DFT results

| compound | case | method | remark | N_contacts/A for Zn(film)–Re(electrode) [per nm²] | shortest Zn(film)–Re(electrode) distance [Å] | mean contact distance d(Zn_film–Re_electrode) [Å] |
|---|---|---|---|---|---|---|
| wurtzite ZnO(0001) capacitor with Re(0001) electrodes under short-circuit boundary conditions | 8 cation planes thick, hcp Re strained to fit the film, single domain, at the interface that the polarization points toward | r2SCAN+rVV10 | not checked against measurements; an interface reacted | 25.9 | 2.77 | 2.83 |